Computed values

intermetallic V2FeNi9 [P4/mmm]
functional: r2SCAN
imaginary part of the interband dielectric function at 0.5 eV: 56
imaginary part of the interband dielectric function at 0.75 eV: 53
imaginary part of the interband dielectric function at 1 eV: 57
imaginary part of the interband dielectric function at 1.25 eV: 64
imaginary part of the interband dielectric function at 1.5 eV: 56
imaginary part of the interband dielectric function at 2 eV: 45